{"formula": "FeSbO4", "sg": "Cmmm", "xc": "r2SCAN+U", "maximum on-site magnetic moment [μB]": 4.03, "spontaneous magnetization [T]": 0.00, "magnetic energy difference ΔE = E_other − EFM (lowest-energy other order) [meV per magnetic atom]": -30}
{"formula": "(OF2)(SF6)", "sg": "P1", "xc": "r2SCAN+rVV10", "energy relative to competing phases [meV atom⁻¹]": 30}
{"formula": "NF3 (nitrogen(III) fluoride)", "sg": "R3c, No. 161", "case": "(10-14) surface", "xc": "r2SCAN+rVV10", "surface energy per unit area [J/m2]": 0.1}
{"formula": "β-HfB2O5", "case": "temperature: 300", "xc": "r2SCAN", "lattice contribution to the c-axis thermal conductivity at 300 K from Boltzmann transport theory at the r2SCAN level [W m-1 K-1]": 13.67}
{"formula": "Y2Sc4O9", "sg": "P6_3cm, No. 185", "case": "temperature: 300", "xc": "r2SCAN", "lattice contribution to the c-axis thermal conductivity at 300 K from Boltzmann transport theory at the r2SCAN level [W m-1 K-1]": 6.78}
{"formula": "SbSe2", "sg": "C2/m, No. 12", "xc": "r2SCAN+rVV10", "net spin moment [Bohr magnetons per atom]": 0.0}
{"formula": "Mn2Fe3Ni3", "sg": "R3m, No. 160", "xc": "r2SCAN", "calculated density [g/cm³]": 7.84, "energy relative to competing phases [meV atom⁻¹]": 85, "cohesive energy Ec [eV atom⁻¹]": 4.39, "DOS at EF [per eV per atom]": 0.95}
{"formula": "GaAl2Sb3", "sg": "I-4m2, No. 119", "case": "temperature: 300", "xc": "r2SCAN+rVV10", "lattice contribution to the c-axis thermal conductivity at 300 K from Boltzmann transport theory at the r2SCAN level [W m-1 K-1]": 31.46}